Calculated properties

When Rh_Sn in rock-salt stannous selenide in Fm-3m, no. 225 (1/27 substitution) is calculated with r²SCAN+rVV10 (remark: doubtful: it includes the strain energy of another functional's geometry), the ΔE_sub is 1.62 eV.

We ran SevenNet-l3i5 (machine-learned potential) on N_O in rhombohedral Ba2LaTaO6 in R-3, no. 148 (1/18 substitution) and found that its ΔE_sub is 5.01 eV.

We ran MN15-L on tetragonal copper zinc tin selenide in I-42m, no. 121 and found that its calculated energy gap between occupied and unoccupied states is 0.178 eV.

When Rh_Zn^{0} (site 3 of 3) in trigonal ZrRh3Zn2 in P-3m1, no. 164 (36-atom supercell, referenced to the pure elements) is calculated with DFT-LDA (remark: doubtful: it includes the strain energy of another functional's geometry), the E_f is 1.67 eV.

When BaPdAsO5 in C2/c is calculated with r²SCAN+rVV10, the calculated largest energy gap near the Fermi level is 1.288 eV and the calculated energy gap between occupied and unoccupied states is 0.000 eV.

We ran r2SCAN meta-GGA on the (100) surface of CaRuCuSi2 in I-4m2 (11.9 Å film) and found that its γ_surf is 1.54 J m⁻².

We ran r²SCAN+SOC on Nb_Zr in trigonal Hf2ZrC3 in P-3m1, no. 164 (doped with 25% niobium) and found that its N(E) within ~0.4 eV of EF is 0.164 states/eV per atom.

We ran MACE-MPA-0 (machine-learned potential) on H_i^{0} in triclinic RbAuS2O8 in P-1, no. 2 (36-atom supercell, referenced to the pure elements) and found that its E_f is -0.86 eV.

We ran DFT (PBEsol) on Rb2CdCl2Br2 in I4/mmm and found that its G_VRH is 7.74 GPa, its Young's modulus (Voigt–Reuss–Hill average) is 20.53 GPa, its single-crystal elastic constant C11 is 39.87 GPa, its single-crystal elastic constant C12 is 9.32 GPa and its single-crystal elastic constant C13 is 11.20 GPa.

We ran PBEsol+SOC on the (110) surface of RuRh2Co in P4/mmm (3.7 Å film) and found that its γ_surf is 2.85 J m⁻².

We ran SCAN on Vac_C^{0} (site 3 of 4) in orthorhombic ZrSi2C3 in Pmm2, no. 25 (48-atom supercell, referenced to the pure elements) (remark: doubtful: it includes the strain energy of another functional's geometry) and found that its E_f is 0.14 eV.

When Vac_Mg^{0} in tetragonal MgAuCu2 in P4/mmm, no. 123 (32-atom supercell, referenced to the pure elements) is calculated with r2SCAN meta-GGA, the E_f is 1.60 eV.

We ran DFT (PBEsol) on Mg_Cd (site 3 of 6) in trigonal Cd6S2Se3Te in P3m1, no. 156 (1/24 substitution) and found that its net spin magnetic moment per cell is 0.089 Bohr magnetons and its largest local spin magnetic moment μ_spin is 0.014 Bohr magnetons.

When a thin (11-20)-oriented layer of NiCuAl3 (ca. 8 Å thick, outermost aluminum exchanged for cobalt) is calculated with HSE06 hybrid DFT (remark: doubtful: the result may owe much to the strain of another method's geometry), the net magnetic moment μ is 0.39 μB per atom.

When monoclinic Cs2Ag2CrTe4 in C2/m, no. 12 is calculated with HSE06 hybrid DFT, the net magnetic moment μ is 0.29 μB per atom.

When the (110) surface of MgRuRhSi in F-43m (6.3 Å film) is calculated with DFT (PBEsol), the calculated band gap Eg is 0.00 eV.